First-principles data

single Cu atom on free-standing monolayer 1H-MoTe2 with one Te of the top layer substituted by O
functional: HSE06+rVV10 on r²SCAN+rVV10 geometries
remark: the same calculation in r2SCAN+rVV10 missed its lab check
adsorption energy at the most stable site, relative to the isolated atom (positive = bound): 1.68 eV
transition-state energy relative to the isolated atom, for passage through the sheet: -0.69 eV
most favourable site energy, adatom on the perfect sheet taken as zero: -0.18 eV
ΔE_TS for passing through the sheet (ref. adatom on pristine sheet): 0.80 eV

Pt single atom + 21.8° 5/7 tilt GB (B-B bonds) in free-standing h-BN monolayer
functional: HSE06+rVV10 on r²SCAN+rVV10 geometries
remark: the same calculation in r2SCAN+rVV10 missed its lab check
adsorption energy at the most stable site, relative to the isolated atom (positive = bound): 3.26 eV
transition-state energy relative to the isolated atom, for passage through the sheet: 0.07 eV
most favourable site energy, adatom on the perfect sheet taken as zero: -1.71 eV
ΔE_TS for passing through the sheet (ref. adatom on pristine sheet): 1.62 eV

Cu (Fm-3m), Si-F pair (Si on Cu's site and F on Cu's site), d = 4.34 Å vs 4.37 Å on the ideal lattice, 1 host neighbor in common, 108-site cell
functional: PBEsol on rescaled r²SCAN geometries
remark: the same calculation in r2SCAN missed its lab check on indium's pairs in Cu and Ag
binding energy E_b (positive values indicate an attractive interaction): -0.005 eV

one Ga atom on free-standing monolayer h-BN with a four-atom hole (one N and its three neighbours) whose 6 rim atoms are replaced by O
functional: HSE06+rVV10 on r²SCAN+rVV10 geometries
remark: the same calculation in r2SCAN+rVV10 missed its lab check
adsorption energy at the most stable site, relative to the isolated atom (positive = bound): 0.39 eV
transition-state energy relative to the isolated atom, for passage through the sheet: -0.01 eV
most favourable site energy, adatom on the perfect sheet taken as zero: -0.08 eV
ΔE_TS for passing through the sheet (ref. adatom on pristine sheet): 0.30 eV

Re adatom on free-standing tetravacancy graphene (missing one C and its 3 nearest neighbours)
functional: rev-vdW-DF2 on r²SCAN+rVV10 geometries
remark: the same calculation in r2SCAN+rVV10 missed its lab check; a second code binds it more weakly
adsorption energy at the most stable site, relative to the isolated atom (positive = bound): 5.96 eV

single Nb atom on freestanding 1H-MoS2 monolayer with two adjacent S column vacancies (four S atoms missing)
functional: HSE06+rVV10 on r²SCAN+rVV10 geometries
remark: the same calculation in r2SCAN+rVV10 missed its lab check; a lower state that displaces an atom of the sheet isn't counted
adsorption energy at the most stable site, relative to the isolated atom (positive = bound): 6.65 eV
most favourable site energy, adatom on the perfect sheet taken as zero: -3.96 eV

one Bi adatom on free-standing monolayer 1H-MoS2 carrying a columnar O double substitution of S
functional: HSE06+rVV10 on r²SCAN+rVV10 geometries
remark: the same calculation in r2SCAN+rVV10 missed its lab check
adsorption energy at the most stable site, relative to the isolated atom (positive = bound): 0.44 eV
transition-state energy relative to the isolated atom, for passage through the sheet: 5.89 eV
most favourable site energy, adatom on the perfect sheet taken as zero: -0.07 eV
ΔE_TS for passing through the sheet (ref. adatom on pristine sheet): 6.26 eV

isolated Au atom on suspended defect-free single-layer 2H-WSe2, strained 4% biaxially in tension
functional: HSE06+rVV10 on r²SCAN+rVV10 geometries
remark: the same calculation in r2SCAN+rVV10 missed its lab check
adsorption energy at the most stable site, relative to the isolated atom (positive = bound): 0.83 eV
transition-state energy relative to the isolated atom, for passage through the sheet: 1.17 eV

one Cu atom on free-standing graphene with a divacancy
functional: r²SCAN+rVV10
remark: this method missed its lab check
adsorption energy at the most stable site, relative to the isolated atom (positive = bound): 5.80 eV
energy at the most stable site relative to bulk Cu: -1.66 eV
most favourable site energy, adatom on the perfect sheet taken as zero: -5.17 eV

Al (Fm-3m), Ru-O pair (Ru on Al's site and interstitial O), 108-site cell, d_pair = 3.37 Å, 2 host neighbors in common, CN(O–Al) = 4
functional: PBEsol on rescaled r²SCAN geometries
remark: not checked against measurements; takes r2SCAN's k-mesh correction, which is too large for this functional; may not be converged with the k-mesh
binding energy E_b (positive values indicate an attractive interaction): 0.074 eV

isolated In atom on a suspended pristine 1H-MoS2 monolayer
functional: RPBE on r²SCAN+rVV10 geometries
remark: the same calculation in r2SCAN+rVV10 missed its lab check
adsorption energy at the most stable site, relative to the isolated atom (positive = bound): 0.67 eV
transition-state energy relative to the isolated atom, for passage through the sheet: 6.60 eV

one Se atom on free-standing graphene with a six-atom hole (one ring)
functional: RPBE-D3(0) on r²SCAN+rVV10 geometries
remark: barely checked against measurements
adsorption energy at the most favorable site (isolated-atom reference, positive if exothermic): 6.70 eV